formula  symmetry  case  theory  ionization energy [eV]
Sn3S4Se2  C2/m  sheet, 2 layers  PBEsol+D3(BJ)  6.2